Task: estimate the PBEsol ΔSCF on r²SCAN+rVV10 geometries result for a Si atom (bonded to 3 H and N, and to O of the surface) of intact adsorbed SiH3(NiPr2) on bare MgO (100) substrate (θ = 0.71 nm⁻²) (remark: not checked against measurements).
Answer: core-level Si 2p3/2 binding-energy shift (relative to Si bonded to 3 H and N in gaseous SiH3(NiPr2)) -1.36 eV

Q: What does PBEsol ΔSCF on r²SCAN+rVV10 geometries give for a Si atom (in C3H9Si; bonded to 3 C, and to N of the surface) of the adsorbed product of the step N-H* + SiMe3Cl → N-SiMe3* + HCl on β-Si3N4(0001) with 6.0 NH2 and 6.0 NH per nm² (coverage 0.67 per nm²) (remark: not checked against measurements; the product may have lower forms)?
A: The core-level Si 2p3/2 binding-energy shift (relative to Si bonded to 3 C and Cl in gaseous SiMe3Cl) is -2.33 eV.

Task: estimate the r²SCAN ΔSCF on r²SCAN+rVV10 geometries result for a Si atom (in SiH2; bonded to 2 H, and to 2 O of the surface) of reacted SiH2Cl2 (split into SiH2 (on O) and 2 × Cl (on Zr)) on monoclinic ZrO2(-111) hydroxylated to 4.5 bridged OH groups/nm² (θ = 0.75 nm⁻²) (remark: not checked against measurements; other products may be lower).
Answer: core-level Si 2p3/2 binding-energy shift (relative to Si bonded to 2 H and 2 Cl in gaseous SiH2Cl2) -2.51 eV, initial-state part of the Si 2p3/2 shift (relative to Si bonded to 2 H and 2 Cl in gaseous SiH2Cl2) -1.26 eV and final-state (screening) part of the Si 2p3/2 shift (relative to Si bonded to 2 H and 2 Cl in gaseous SiH2Cl2) -1.25 eV

Task: estimate the HSE06 ΔSCF on r²SCAN+rVV10 geometries result for a Si atom (bonded to 2 H and 2 Cl, and to O of the surface) of intact adsorbed SiH2Cl2 on hydroxyl-terminated α-Al2O3(0001) at a bridging OH coverage of 15.3 nm⁻² (θ = 0.73 nm⁻²) (remark: not checked against measurements; a bond of the surface opens).
Answer: core-level Si 2p3/2 binding-energy shift (relative to Si bonded to 2 H and 2 Cl in gaseous SiH2Cl2) -2.47 eV

Task: estimate the PBEsol ΔSCF on r²SCAN+rVV10 geometries result for a Si atom (bonded to 3 H, and to 3 Ru of the surface) of intact adsorbed SiH3 on Ru(0001), with a quarter layer of O in hcp hollows (2×2) (coverage 0.99 per nm²) (remark: not checked against measurements; at best metastable, as a reacted form is lower).
Answer: core-level Si 2p3/2 binding-energy shift (relative to Si bonded to 4 H in gaseous SiH4, after adding the adsorbate-free surface's work function) -2.32 eV

Task: estimate the HSE06 ΔSCF on r²SCAN+rVV10 geometries result for a Si atom (in C3H9Si; bonded to 3 C, and to O of the surface) of reacted SiMe3(OMe) (split into C3H9Si (on O) and CH3O (on Hf)) on (-111)-oriented monoclinic HfO2 after surface hydroxylation (2.3 × 10¹⁴ terminal and 2.3 × 10¹⁴ bridging OH groups/cm²) (θ = 0.76 nm⁻²) (remark: not checked against measurements; other products may be lower).
Answer: core-level Si 2p3/2 binding-energy shift (relative to Si bonded to O and 3 C in gaseous SiMe3(OMe)) -0.10 eV

Task: estimate the RPBE ΔSCF on r²SCAN+rVV10 geometries result for a Si atom (bonded to 3 H and Cl, and to 2 Cu of the surface) of intact adsorbed SiH3Cl on bare Cu(111) (coverage 1.14 per nm²) (remark: not checked against measurements; at best metastable, as a reacted form is lower).
Answer: core-level Si 2p3/2 binding-energy shift (relative to Si bonded to 3 H and Cl in gaseous SiH3Cl, after adding the adsorbate-free surface's work function) -2.58 eV

Q: What does r²SCAN ΔSCF on r²SCAN+rVV10 geometries give for a Si atom (bonded to O and 3 C) of intact adsorbed SiMe3(OH) on bare RuAl(110) (coverage 1.00 per nm²) (remark: not checked against measurements; the hole is probably overscreened in this small cell)?
A: The core-level Si 2p3/2 binding-energy shift (relative to Si bonded to O and 3 C in gaseous SiMe3(OH), after adding the adsorbate-free surface's work function) is -0.25 eV and the final-state (screening) part of the Si 2p3/2 shift (relative to Si bonded to O and 3 C in gaseous SiMe3(OH), after adding the adsorbate-free surface's work function) is -1.73 eV.